Simulation summary

Crystal & Symmetry & Theory & net magnetization [μB per atom] \\
\hline
ZnAl$_{5}$Si & #160 & DFT-r2SCAN & 0.00 \\
Hf$_{2}$ZrO$_{6}$ & #12 & r²SCAN0 & 0.00 \\
LuBeAsTe & #156 & DFT-r2SCAN & 0.00 \\
AgHgInS$_{3}$ & #20 & r²SCAN+rVV10 & 0.00 \\
Co$_{3}$RuBe$_{16}$Al$_{3}$Si & #160 & DFT-r2SCAN & 0.00 \\
tricobalt tetrasulfide & #227 & DFT-r2SCAN & 0.00 \\
MgZn$_{2}$Ti$_{2}$Nb$_{2}$O$_{12}$ & #148 & DFT-HSE06 & 0.00 \\
Ca$_{4}$FeO$_{5}$ & #12 & r²SCAN+U & 0.00 \\